Calculated properties

Task: estimate the HSE result for a random alloy of Hf0.75Zr0.25O2 (space group Pbca).
Answer: computed bandgap 5.72 eV

Task: estimate the HSE result for a random alloy of Hf0.9Zr0.1S3 (space group P2_1/m).
Answer: computed bandgap 1.96 eV

Task: estimate the HSE result for a random alloy of Ba1.3Ca0.7CuO3 (space group Immm).
Answer: computed bandgap 2.72 eV

Q: What does HSE give for a random alloy of Cu3AsS3Se (space group I-42m)?
A: The computed bandgap is 0.43 eV.

Task: estimate the HSE result for a random alloy of Mg0.357Zn0.643V2O6 (space group C2/m).
Answer: computed bandgap 3.92 eV

Task: estimate the HSE result for a random alloy of In2Si1.3Ge0.7O7 (space group C2/m).
Answer: computed bandgap 4.39 eV

Task: estimate the HSE result for a random alloy of CuAl0.5Ga0.5S2 (space group I-42d).
Answer: computed bandgap 2.56 eV

Q: What does r2SCAN+rVV10 give for C10H8CdCl2N2 (space group Pban)?
A: The computed bandgap is 3.03 eV.